* CsAg2InBr6 (space group R3, No. 146): r2SCAN+rVV10 cell volume per atom 30.8 Å³/atom
* Mg2IrSn2 (space group C2/m): r2SCAN meta-GGA cell volume per atom 21.6 Å³/atom
* Rb2In3 (space group I4/mmm, No. 139): r2SCAN meta-GGA cell volume per atom 38.1 Å³/atom
* HfMnAl (space group Amm2, No. 38): r2SCAN meta-GGA cell volume per atom 16.6 Å³/atom
* Ca2YAg3 (space group P4/mmm, No. 123): r2SCAN meta-GGA cell volume per atom 24.7 Å³/atom
* Cs5Am2S4ICl8 (space group Immm, No. 71): r2SCAN+rVV10 cell volume per atom 33.5 Å³/atom
* Sc6MgPd5 (space group Immm): r2SCAN meta-GGA cell volume per atom 18.5 Å³/atom
* Mg14CoMnO16 (space group Pmmm): r2SCAN+U cell volume per atom 9.4 Å³/atom
* Sr2CuO2F2 (space group I4/mmm, No. 139): r2SCAN+U cell volume per atom 14.2 Å³/atom
* TaNb14Pd (space group Cmmm): r2SCAN meta-GGA cell volume per atom 17.8 Å³/atom
* LaCm3O4Cl4 (space group Amm2, No. 38): r2SCAN meta-GGA cell volume per atom 18.5 Å³/atom
* NiPtSi2 (space group P4mm, No. 99): r2SCAN meta-GGA cell volume per atom 13.1 Å³/atom
* Ca2Pd2Pt2P3 (space group I-4m2, No. 119): r2SCAN meta-GGA cell volume per atom 17.9 Å³/atom
* YFe3Si2 (space group P6/mmm, No. 191): r2SCAN meta-GGA cell volume per atom 14.3 Å³/atom
* Nb12VAl3 (space group Pmmm, No. 47): r2SCAN meta-GGA cell volume per atom 17.4 Å³/atom
* ScPd4Ga3 (space group R-3m, No. 166): r2SCAN meta-GGA cell volume per atom 15.3 Å³/atom
* TlCuFeSe2 (space group I-4m2): r2SCAN meta-GGA cell volume per atom 22.2 Å³/atom
* Rb2AsH (space group Cmcm, No. 63): r2SCAN+rVV10 cell volume per atom 35.1 Å³/atom
* ThCr2Si2-type NpCo2Si2: r2SCAN meta-GGA cell volume per atom 14.7 Å³/atom
* cesium lanthanum double tungstate (CsLaW2O8) (space group C2/c, No. 15): r2SCAN meta-GGA cell volume per atom 14.8 Å³/atom
* CaAgCl3 (space group C2/m, No. 12): r2SCAN+rVV10 cell volume per atom 25.8 Å³/atom
* BaLa5In6 (space group P2/m): r2SCAN meta-GGA cell volume per atom 31.7 Å³/atom
* CsCdRhF6 (space group Imma): r2SCAN meta-GGA cell volume per atom 17.6 Å³/atom
* AcHgIO6 (space group P312, No. 149): r2SCAN meta-GGA cell volume per atom 15.7 Å³/atom